{"compound": "PbSi3Ge4", "space_group": "P3m1", "system": "-4.5% biaxial strain in the (0001) plane", "method": "PBEsol", "mean atomic volume [Å^3/atom]": 22.1}